Formula, System, Functional, Remark, Result
Y-segregated Mo(110)/TiN(001) coincidence interface, "1 solute per 0.84 nm², 12:10 surface unit cell match, twist angle 26.2°, TiN strain -1.9% and -4.1%", r²SCAN, "this method missed its lab check; an idealized interface, with no sites tried inside the TiN; the fracture surfaces are metastable", Rice-Wang change in the work of separation per solute atom (negative if embrittling) (solute on the TiN fracture surface) 1.88 eV; change in the work of separation per area (solute on the TiN fracture surface) 0.36 J/m²
Mn substituting for Si at the coincidence interface of C54 TiSi2(001) with N-terminated wurtzite AlN(000-1), "one solute atom per 0.79 nm², matched at 4:9 surface cells, rotated by 0.1°, AlN strained by 2.5% and 1.9%, with a the shortest axis and c the longest", PBEsol, "the same calculation in r2SCAN missed its lab check; an idealized interface, with no sites tried inside the AlN; the conductor would break within itself first; the fracture surfaces are metastable", Rice-Wang change in the work of separation per solute atom (negative if embrittling) (solute on the TiSi2 fracture surface) 0.34 eV
Nb substituting for Al at the Σ3 (111)[1-10] symmetric tilt grain boundary in CsCl-type RhAl, one solute atom per 0.61 nm², PBEsol, not checked against measurements; the fracture surfaces are metastable, Rice-Wang change in the work of separation per solute atom (negative if embrittling) (solute at its most stable site on either fracture surface) -1.04 eV
Al segregant at the coincidence interface between Cu(111) and β-Si3N4(0001), "1 solute per 0.50 nm², 9:1 surface unit cell match, twist angle 0°, Si3N4 strain -0.3% and -0.3%", PBEsol, "the same calculation in r2SCAN missed its lab check; an idealized interface, with no sites tried inside the Si3N4; the fracture surfaces are metastable; the conductor would break within itself first; holds only for this coverage, as the guest rebuilds the face; includes a transfer of charge that parted faces wouldn't have", Rice-Wang change in the work of separation per solute atom (negative if embrittling) (solute on the Si3N4 fracture surface) -1.18 eV
Cl at the coincidence interface of Ru(0001) with bcc Ta(110), "0.76 nm² of interface per solute atom, supercell with 6:5 surface cells, rotation angle 19.5°, in-plane strains in Ta of 0.2% and -1.8%", RPBE, "the same calculation in r2SCAN missed its lab check; an idealized interface, with no sites tried inside the Ta; the conductor would break within itself first", Rice-Wang change in the work of separation per solute atom (negative if embrittling) (solute on the Ru fracture surface) -4.64 eV
Te-doped Σ3 (111)[1-10] symmetric tilt grain boundary of fcc Cu, Γ = 1/0.66 atoms/nm², PBEsol, only its sign in r2SCAN was checked against measurements, Rice-Wang change in the work of separation per solute atom (negative if embrittling) (solute left where the cleavage finds it) -2.38 eV
"NiSi (MnP-type), (101) twin boundary, Ti on Si site", Γ = 1/1.01 atoms/nm², r²SCAN, not checked against measurements; the fracture surfaces are metastable, Rice-Wang change in the work of separation per solute atom (negative if embrittling) (solute at its most stable site on either fracture surface) 0.28 eV; change in the work of separation per area (solute at its most stable site on either fracture surface) 0.04 J/m²; free-surface segregation energy from a substitutional site in bulk NiSi (negative if bound) (solute at its most stable site on either fracture surface) -0.75 eV
Ga at the Σ5 (001) twist grain boundary in bcc Mo, one solute atom per 0.99 nm², PBEsol, only its sign in r2SCAN was checked against measurements, Rice-Wang change in the work of separation per solute atom (negative if embrittling) (solute at its most stable site on either fracture surface) -1.10 eV